DFT results

We ran r2SCAN+rVV10 with dielectric-dependent hybrid r2SCAN band edges on the InGaP2(001) [zincblende (100)]/ZnGeAs2(100) heterointerface, fit 3 (remark: not checked against measurements) and found that its barrier height for holes going from the film to the substrate is -0.51 eV and its barrier height for electrons going from the substrate to the film is 0.41 eV.
When the AgAlTe2(110)/AgGaTe2(110) heterointerface is calculated with HSE (remark: not checked against measurements), the barrier height for holes going from the film to the substrate is -0.25 eV and the barrier height for electrons going from the substrate to the film is 0.65 eV.